{"compound": "Hf4C2AsS", "space_group": "P-6m2", "system": "(11-20) surface, 5.0 Å film", "method": "BEEF-vdW", "electron work function [eV]": 3.93}
{"compound": "Ti5TaN6", "space_group": "C2/m", "system": "(010) surface plane, 4.5 Å film", "method": "HSE06", "electron work function [eV]": 2.96}
{"compound": "BaLa4", "space_group": "I4/mmm", "system": "(101) surface plane, 11.0 Å film", "method": "PBEsol", "electron work function [eV]": 2.81}
{"compound": "Au5In2Sb2", "space_group": "P-3m1", "system": "(10-10) surface plane, 14.2 Å film", "method": "PBEsol", "electron work function [eV]": 4.47}
{"compound": "RhPt4Al5", "space_group": "P4/m", "system": "(110) surface plane, 19.1 Å film", "method": "r2SCAN", "electron work function [eV]": 4.46}
{"compound": "Ti2N", "space_group": "P-31m", "system": "(10-11) surface plane, 9.7 Å film", "method": "PBEsol", "electron work function [eV]": 3.04}
{"compound": "Ni3Si4", "space_group": "C2/m", "system": "(001) surface plane, 9.0 Å film", "method": "r²SCAN+rVV10", "electron work function [eV]": 4.47}
{"compound": "YNb2B6", "system": "slab model of the (10-10) surface, about 14 Å thick ({11-20} on the underlying hexagonal axes), with Cr for the outermost Nb", "method": "HISS", "remark": "doubtful", "electron work function [eV]": 5.41}